With G₀W₀@r²SCAN (with r²SCAN's spin-orbit coupling added), we obtain for Zn2Ba2As2O (No. 187) a theoretical minimum direct band gap (G0W0+SOC) of 1.18 eV and a theoretical minimum direct gap minus fundamental gap from G0W0 with spin-orbit coupling of 0.00 eV.
Calculations on YbSi2 (No. 191) with DFT-r2SCAN yield a theoretical band gap of 0.0 eV.
With r²SCAN+rVV10, we obtain for K2SnI4 (C2/m) a mass per unit volume of 3.57 g/cm^3, a signed distance to the hull of all other phases (positive above) of 35 meV atom⁻¹ and an E_coh of 2.75 eV atom⁻¹.
Calculations on SnP2S7 (No. 5) with r²SCAN+rVV10 yield a theoretical Eg^dir of 1.72 eV.
With DFT-r2SCAN, we obtain for Cu4SrSb2 (No. 166) an average volume per atom of 19 Å^3/atom.
With DFT-HSE06, we obtain for cubic NbKO3 a theoretical band gap of 2.8 eV.
With DFT-PBEsol, we obtain for tetragonal Ni2BaP4 a formation energy of -0.8 eV atom⁻¹.
Calculations on TiIrSi (Pnma) with anisotropic Eliashberg theory in r²SCAN yield an anisotropic Eliashberg Tc (r2SCAN) of 9.1 K.
Calculations on Au3Rb3Sb2 (No. 166) with an independent-particle absorption spectrum (r²SCAN, shifted to HSE06's gap) (remark: by direct transitions alone, 0.46 eV above the indirect gap) yield an absorption onset (α = 1 μm⁻¹) of 2.08 eV.
Calculations on TiZr2S4 (No. 12) with DFT-PBEsol (remark: the magnetic order is undecided) yield a maximum on-site magnetic moment of 0.33 Bohr magnetons, a Js of 0.05 T, an absolute value of the spin polarization at EF of 34 % and an energy of the lowest non-ferromagnetic order relative to the ferromagnetic state of 1 meV per magnetic atom.
With DFT-r2SCAN, we obtain for CuZrSi (No. 62) a formation energy of -0.7 eV atom⁻¹.
Calculations on Zn2PtCaGe (No. 107) with DFT-r2SCAN yield a formation energy of -0.6 eV atom⁻¹.